crystal	space group	case	theory	calculated maximum gap around the Fermi energy [eV]	highest spin moment of any atom [μB]
BaAlSnH	P3m1	neutral vacant Ba site, 36-atom simulation cell	DD-r2SCANH	0.725	0.219